First-principles data

Q: What does r²SCAN give for α-SnS (Pnma) (at 1.5 GPa)?
A: The distance from tin to the furthest atom in its first coordination sphere is 2.640 angstrom and the relative volume change is -5.067 %.

Q: What does GGA-PBEsol give for monoclinic dicopper tin trisulfide (at a pressure of 3 GPa)?
A: The distance from tin to the furthest atom in its first coordination sphere is 2.493 angstrom and the relative volume change is -3.439 %.

Q: What does rVV10 give for Sn2ZrF8 (C2/m) (+1.2% biaxial strain in the (001) plane)?
A: The distance from tin to the furthest atom in its first coordination sphere is 2.474 angstrom and the lattice strain perpendicular to the (001) planes is -1.667 %.

Q: What does r²SCAN give for PbSnSSe (P2/m) (-1.5% uniaxial strain along [100])?
A: The distance from tin to the furthest atom in its first coordination sphere is 2.966 angstrom and the mean transverse normal strain is 0.507 %.

Q: What does r²SCAN give for Sn3Ge2 (Imm2) (at 2 GPa)?
A: The distance from tin to the furthest atom in its first coordination sphere is 2.767 angstrom and the relative volume change is -3.548 %.

Task: estimate the r²SCAN result for SnPb$_3$C$_2$Ge$_2$ (Pmm2) ((001) biaxial strain, ε = +1.6%).
Answer: distance from tin to the furthest atom in its first coordination sphere 2.291 angstrom and lattice strain perpendicular to the (001) planes -1.645 %

Q: What does rVV10 give for TiSnSe$_4$ (C2/m) ((100) biaxial strain, ε = +2.4%)?
A: The distance from tin to the furthest atom in its first coordination sphere is 2.856 angstrom and the lattice strain perpendicular to the (100) planes is -2.951 %.

Q: What does r²SCAN give for ordered Si$_{0.5}$Sn$_{0.5}$ (Cm) (at a pressure of 1.5 GPa)?
A: The distance from tin to the furthest atom in its first coordination sphere is 2.801 angstrom and the relative volume change is -2.242 %.

Q: What does HSE give for HfSn$_2$PtS$_8$ (C2/m) ((100) biaxial strain, ε = -1.5%)?
A: The distance from tin to the furthest atom in its first coordination sphere is 2.569 angstrom and the lattice strain perpendicular to the (100) planes is 1.194 %.

Q: What does HSE give for GePb$_2$Si$_2$C$_4$Sn (P1) (ε_[001] = -1%, uniaxial)?
A: The distance from tin to the furthest atom in its first coordination sphere is 2.262 angstrom and the mean transverse normal strain is 0.214 %.

Task: estimate the r²SCAN result for CuAgHgSnSe2Te2 (C2) (+1.6% biaxial strain in the (010) plane).
Answer: distance from tin to the furthest atom in its first coordination sphere 2.790 angstrom and lattice strain perpendicular to the (010) planes -2.291 %

Q: What does r²SCAN give for Rh$_2$Sn$_3$Pb (Fmm2) (at a pressure of 12 GPa)?
A: The distance from tin to the furthest atom in its first coordination sphere is 3.503 angstrom and the relative volume change is -8.156 %.

Q: What does r²SCAN give for ordered Sn$_{0.5}$Si$_{0.125}$Ge$_{0.375}$ (Cm) (ε_[001] = -0.5%, uniaxial)?
A: The distance from tin to the furthest atom in its first coordination sphere is 2.847 angstrom and the mean transverse normal strain is 0.104 %.

Q: What does r²SCAN give for ordered LaSn$_{0.25}$Ge$_{0.75}$ (Cm) ((010) biaxial strain, ε = -3%)?
A: The distance from tin to the furthest atom in its first coordination sphere is 2.864 angstrom and the lattice strain perpendicular to the (010) planes is 2.424 %.

Task: estimate the HSE result for ordered Sn$_{0.125}$Si$_{0.875}$ (Cm) ((001) biaxial strain, ε = -1.6%).
Answer: distance from tin to the furthest atom in its first coordination sphere 2.552 angstrom and lattice strain perpendicular to the (001) planes 1.020 %

Task: estimate the r²SCAN result for SrCaRh$_4$Sn$_4$ (Cmmm) (ε_[001] = +3%, uniaxial).
Answer: distance from tin to the furthest atom in its first coordination sphere 2.937 angstrom and mean transverse normal strain -0.866 %